tetragonal ScTiRh5P2 (space group P4/mmm), wavelength: 405, thickness: 10 | r2SCAN | lowest plasma energy E_p over electric-field directions 2.87 eV | optical reflectivity at a wavelength of 405 nm 59 % | −ε′/ε″ (405 nm) 0.25 | L* 82 | red–green coordinate a* 1 | CIE 1976 colour parameter b* 0.00
cubic perovskite SrIrO3 (space group Pm-3m) | r2SCAN | lowest plasma energy E_p over electric-field directions 2.24 eV | α_sol (flat surface) 65 % | luminous transmittance T_lum at a film thickness of 20 nm 66 %
KCu6Se6 (space group Fmmm), wavelength: 633, thickness: 10 | r2SCAN | lowest plasma energy E_p over electric-field directions 0.63 eV | second-highest principal plasma energy divided by the highest 0.93 | optical transmission window width above the lowest-energy plasmon 0.29 eV | optical reflectivity at a wavelength of 633 nm 10 % | −ε′/ε″ (633 nm) 0.00 | L* 40
AcHfO3 (space group Pm-3m) | r2SCAN | lowest plasma energy E_p over electric-field directions 4.91 eV | α_sol (flat surface) 28 % | luminous transmittance T_lum at a film thickness of 20 nm 87 %
tetragonal KSrTa2O6 (space group P4/mmm), wavelength: 633, thickness: 10 | PBE | lowest plasma energy E_p over electric-field directions 3.74 eV | optical transmission window width above the lowest-energy plasmon 2.49 eV | optical reflectivity at a wavelength of 633 nm 1 % | −ε′/ε″ (633 nm) 0.00 | L* 18 | red–green coordinate a* 5
tetragonal CaGa3 (space group I41/amd), wavelength: 633, thickness: 10 | r²SCAN+rVV10 | lowest plasma energy E_p over electric-field directions 1.12 eV | optical reflectivity at a wavelength of 633 nm 58 % | −ε′/ε″ (633 nm) 0.00 | L* 81 | red–green coordinate a* 0.00 | CIE 1976 colour parameter b* 0.00
MgPtSn (space group R-3m), wavelength: 633, thickness: 10 | r2SCAN | lowest plasma energy E_p over electric-field directions 2.38 eV | second-highest principal plasma energy divided by the highest 1 | optical reflectivity at a wavelength of 633 nm 74 % | −ε′/ε″ (633 nm) 1.25 | L* 81 | red–green coordinate a* 7
Cs2Ag3BH4 (space group P3m1) | r²SCAN+rVV10 | lowest plasma energy E_p over electric-field directions 0.20 eV | α_sol (flat surface) 43 % | −ε′/ε″ (633 nm) 1.34 | optical reflectivity at a wavelength of 633 nm 61 % | visible light transmission (VLT) at 10 nm film thickness 89 % | difference in %R between polarizations (λ = 633 nm) 68 points